formula, space group, case, functional, result
CdMgSe2, P3m1, +1.2% shear strain between [11-20] and [1-100], PBEsol, energy difference ΔE with respect to the unstrained lattice 0.177 meV atom⁻¹; σ_shear 0.168 GPa
C₄N₅Se₃, P1̄, ε_biax = -1% in the (001) plane, r2SCAN+D3(BJ), energy difference ΔE with respect to the unstrained lattice 0.458 meV atom⁻¹; direction-averaged in-plane stress σ_ip (positive for tension) -0.554 GPa
Ti2NbMn3, P4/mmm, "-2.25% uniaxial strain along [001], other dimensions held", PET-OMat-S (machine-learned potential), energy difference ΔE with respect to the unstrained lattice 7.092 meV atom⁻¹; longitudinal stress in uniaxial tension (+) or compression (−) -7.566 GPa
powellite (CaMoO₄), -, [110]–[001] shear strain: +4.5%, PBEsol, energy difference ΔE with respect to the unstrained lattice 2.671 meV atom⁻¹; σ_shear 1.476 GPa
MoRh₈, I4/mmm, ε_biax = -1% in the (001) plane, PET-OMAD-S (machine-learned potential), energy difference ΔE with respect to the unstrained lattice 4.104 meV atom⁻¹; direction-averaged in-plane stress σ_ip (positive for tension) -4.848 GPa
wurtzite AlP, P6₃mc, ε_biax = -0.75% in the (0001) plane, GFN1-xTB (tight binding), energy difference ΔE with respect to the unstrained lattice 1.181 meV atom⁻¹; direction-averaged in-plane stress σ_ip (positive for tension) -1.203 GPa
KAlSiO₄, I4̄, ε_biax = -0.5% in the (001) plane, PET-MAD-S 1.6 (machine-learned potential), energy difference ΔE with respect to the unstrained lattice 0.260 meV atom⁻¹; direction-averaged in-plane stress σ_ip (positive for tension) -0.537 GPa
SrCuMnGe2, I-4m2, +1% uniaxial strain along [001], MACE-MPA-0 (machine-learned potential), energy difference ΔE with respect to the unstrained lattice 0.364 meV atom⁻¹; longitudinal stress in uniaxial tension (+) or compression (−) 0.595 GPa
monoclinic ScOF, P21/c, +2% biaxial strain in the (001) plane, PET-OMat-S+D3(BJ) (machine-learned potential), energy difference ΔE with respect to the unstrained lattice 7.777 meV atom⁻¹; direction-averaged in-plane stress σ_ip (positive for tension) 5.158 GPa
Hf₄MnCu, P4/mmm, "+1% strain along the [100] axis, no transverse cell relaxation", PET-OMat-S (machine-learned potential), energy difference ΔE with respect to the unstrained lattice 1.105 meV atom⁻¹; longitudinal stress in uniaxial tension (+) or compression (−) 1.959 GPa
InPbSb, P6₃mc, ε_biax = +3% in the (0001) plane, r²SCAN, energy difference ΔE with respect to the unstrained lattice 9.910 meV atom⁻¹; direction-averaged in-plane stress σ_ip (positive for tension) 1.566 GPa
Pb₃SnSe₃Te, Amm2, ε_biax = -3% in the (001) plane, GFN1-xTB (tight binding), energy difference ΔE with respect to the unstrained lattice 24.56 meV atom⁻¹; direction-averaged in-plane stress σ_ip (positive for tension) -4.859 GPa
Sr₂Zn₃Al₅, P4̄m2, ε_biax = +1.5% in the (110) plane, r²SCAN, energy difference ΔE with respect to the unstrained lattice 3.149 meV atom⁻¹; direction-averaged in-plane stress σ_ip (positive for tension) 1.658 GPa
Cr₂TaMoC₄, Pmm2, -0.75% strain applied along the [010] axis, MACE-MPA-0 (machine-learned potential), energy difference ΔE with respect to the unstrained lattice 0.826 meV atom⁻¹; longitudinal stress in uniaxial tension (+) or compression (−) -3.650 GPa
Co₅Cu₃, R3̄m, ε_biax = +1.5% in the (0001) plane, PET-OMat-S (machine-learned potential), energy difference ΔE with respect to the unstrained lattice 5.622 meV atom⁻¹; direction-averaged in-plane stress σ_ip (positive for tension) 5.175 GPa
Ir₃AgCu₂, P3m1, ε_biax = +0.5% in the (101̄0) plane, MACE-MPA-0 (machine-learned potential), energy difference ΔE with respect to the unstrained lattice 0.762 meV atom⁻¹; direction-averaged in-plane stress σ_ip (positive for tension) 1.685 GPa